Simulation summary

r2SCAN run on CuPt-ordered GaAs0.5P0.5(11-20) surface finished: ionization potential = 5.30 eV
r2SCAN run on K2Mo3O10(110) surface [C2/c] finished: ionization potential = 7.34 eV
r²SCAN+rVV10 run on SrCaGe [Pnma], (100) surface finished: ionization potential = 2.30 eV
r2SCAN run on YGaTeO6 [P-31c], (10-12) surface finished: ionization potential = 6.84 eV
r2SCAN run on Ca3Si2P4 [P21/c], (10-1) surface finished: ionization potential = 4.45 eV
r2SCAN run on Ruddlesden–Popper Sr3Ti2O7 [I4/mmm], (001) surface finished: ionization potential = 4.03 eV
r²SCAN+rVV10 run on Na2Pb2S3(10-11) surface [P-3m1] finished: ionization potential = 3.83 eV
r2SCAN run on monoclinic Ga2S3(010) surface finished: ionization potential = 6.16 eV